DFT results

a-In-Ga-O (cation ratio In:Ga = 2:1), H atom (neighbours Ga at 1.56 Å (which has 4 O), In at 2.09 Å (5 O); nearest O at 2.45 and 2.45 Å) at interstitial H (charge -1; as H on metal; nearest metals Ga at 1.6 Å, In at 2.1 Å, Ga at 3.0 Å, Ga at 3.1 Å and Ga at 3.4 Å); r2SCAN (remark: such values missed their lab check, which had only other elements; a learned potential made the glass; usually not the lowest form at this charge); nuclear quadrupole coupling constant C_Q of ²H: 0.095 MHz; quadrupolar asymmetry: 0.08
amorphous indium gallium zinc oxide with an atomic ratio of In:Ga:Zn = 2:3:1, H atom (neighbours Ga at 1.59 Å (which has 3 O); nearest O at 2.53 and 2.59 Å) at an O vacancy holding two H (charge +2; as one H on metal and a hydroxyl; the missing O was bonded to 1 In and 2 Ga; nearest metals Ga at 1.8 Å, In at 2.2 Å, Ga at 2.5 Å, Ga at 3.4 Å and Ga at 3.8 Å); HSE06 on r2SCAN geometries (remark: such values missed their lab check, which had only other elements; a learned potential made the glass); nuclear quadrupole coupling constant C_Q of ²H: 0.066 MHz; quadrupolar asymmetry: 0.18
a-In-Zn-O (cation ratio In:Zn = 5:1), H atom (neighbours In at 1.80 Å (which has 5 O), In at 2.00 Å (5 O); nearest O at 2.44 and 2.53 Å) at an O vacancy holding two H (charge 0; as two H on metals; the missing O was bonded to 3 In; nearest metals In at 2.0 Å, In at 2.3 Å, In at 2.5 Å, Zn at 2.9 Å and In at 3.4 Å); HSE06 on r2SCAN geometries (remark: such values missed their lab check, which had only other elements; a learned potential made the glass); nuclear quadrupole coupling constant C_Q of ²H: 0.073 MHz; quadrupolar asymmetry: 0.09
a-Ga-Zn-O (cation ratio Ga:Zn = 1:1), H atom (neighbours Zn at 1.65 Å (which has 3 O), Zn at 1.72 Å (3 O); nearest O at 2.84 and 2.85 Å) at interstitial H (charge -1; as H on metal; nearest metals Zn at 1.7 Å, Zn at 1.7 Å, Zn at 3.2 Å, Ga at 3.3 Å and Ga at 3.3 Å); LAK on r2SCAN geometries (remark: such values missed their lab check, which had only other elements; a learned potential made the glass; usually not the lowest form at this charge); nuclear quadrupole coupling constant C_Q of ²H: 0.060 MHz; quadrupolar asymmetry: 0.51